{"formula": "MgZnO2", "sg": "P3m1", "case": "Ga substituting for Zn (site 1 of 2), 25% Ga", "xc": "RPBE", "theoretical gap between filled and empty levels [eV]": 0.000}
{"formula": "ZrSnS4", "sg": "P-3m1", "case": "vanadium replacing Zr, 1 in 4", "xc": "rVV10", "theoretical gap between filled and empty levels [eV]": 0.000}
{"formula": "Al2NP", "sg": "R3m", "case": "C replacing P (C_P), 1 in 7", "xc": "GGA-PBEsol", "theoretical gap between filled and empty levels [eV]": 0.000}
{"formula": "Li2BaTa2O7", "sg": "I4/mmm", "case": "neutral Li-site vacancy (V_Li), 24-atom cell", "xc": "PBE0", "theoretical gap between filled and empty levels [eV]": 0.000}
{"formula": "molybdenum diselenide", "sg": "P6_3/mmc", "case": "Bi replacing Mo (Bi_Mo), under -3% of biaxial strain in the (0001) plane, 1 in 8", "xc": "HSEsol", "remark": "doubtful: the moment doesn't fit the electron count, so bands are partly filled on this k-mesh", "theoretical gap between filled and empty levels [eV]": 0.000, "net spin moment of the cell [μB]": 2.5, "largest spin moment on one atom [μB]": 0.231}
{"formula": "TiSn2S5Se", "sg": "P3m1", "case": "As substituting for S (site 2 of 5), 1 in 20", "xc": "PBE+D3(BJ)", "remark": "doubtful: the moment doesn't fit the electron count, so bands are partly filled on this k-mesh", "theoretical gap between filled and empty levels [eV]": 0.000}
{"formula": "CdHgSSe", "sg": "P3m1", "case": "Te substituting for Se, 1 in 9", "xc": "GGA-PBEsol", "theoretical gap between filled and empty levels [eV]": 0.000}
{"formula": "InGaSe2", "sg": "P3m1", "case": "P replacing Se (P_Se) (site 3 of 4), 25% P", "xc": "r2SCAN+D3(BJ)", "theoretical gap between filled and empty levels [eV]": 0.000}
{"formula": "HfSnPtSe6", "sg": "P3m1", "case": "Bi replacing Sn (Bi_Sn), 1 in 4", "xc": "GGA-PBEsol", "theoretical gap between filled and empty levels [eV]": 0.000}
{"formula": "KMo3S3", "sg": "P6_3/m", "case": "Nb replacing Mo (Nb_Mo), 1 in 12", "xc": "GGA-PBE", "theoretical gap between filled and empty levels [eV]": 0.000}
{"formula": "WMoSe4", "sg": "P-3m1", "case": "Bi replacing Se (Bi_Se) (site 2 of 4), 12.5% Bi", "xc": "HSE", "theoretical gap between filled and empty levels [eV]": 0.000}
{"formula": "Li16Nb2N8O", "sg": "R-3", "case": "neutral N self-interstitial (N_i), 27-atom cell", "xc": "HSE06@PBE", "theoretical gap between filled and empty levels [eV]": 1.945, "net spin moment of the cell [μB]": 1, "largest spin moment on one atom [μB]": 0.166}
{"formula": "carbon", "sg": "R-3m", "xc": "optB86b-vdW", "theoretical gap between filled and empty levels [eV]": 0.000}
{"formula": "InS", "case": "Ge substituting for In in a sheet, 5.56% Ge", "xc": "HSE", "remark": "doubtful: the step to a band edge, which was taken from another method's bands, may not hold here", "theoretical gap between filled and empty levels [eV]": 0.227}
{"formula": "Nb2AsP", "sg": "Cc", "xc": "GGA-PBEsol", "theoretical gap between filled and empty levels [eV]": 0.000}
{"formula": "InGa2As3", "sg": "P3m1", "xc": "SCAN", "theoretical gap between filled and empty levels [eV]": 0.000}